* non-crystalline SiO₂ with free OH at an areal density of 1.4 nm⁻², etch step (*O)3SiF + HF(g) + NH3(g) → (*O)2SiF2 + *OH + NH3(g) (HF breaking the Si-O back bond, with NH3 as the proton's relay), cleavage of the 1.66 Å bond of the Si initially coordinated by F at 1.58 Å and O at 1.62, 1.64 and 1.66 Å, cell area 1.45 nm²: HSE06-D3(BJ)//r2SCAN+rVV10 (remark: one patch of a glass that a learned potential made; one site of one small amorphous model; the saddle covers only a later part of the step; the surface is metastable, as it has a lower form) calculated gap of the thin slab with its surface states (at the transition state) 6.58 eV
* (2×1) Si(100) with one fluorine atom chemisorbed on each atom of the surface dimers, etch step CF3(g) → CF3 (on the site's neighbour Si), with none of the surface's bonds parted (the first reaction of CF3• near the Si-Si back bond of (*Si)2(*SiF)SiF), 1.18 nm² slab model: r2SCAN+rVV10 (remark: its k-points omit Γ, so the gap may be too wide) calculated gap of the thin slab with its surface states (before the step) 1.43 eV, calculated gap of the thin slab with its surface states (at the transition state) 1.20 eV, calculated gap of the thin slab with its surface states (with the products adsorbed) 0.50 eV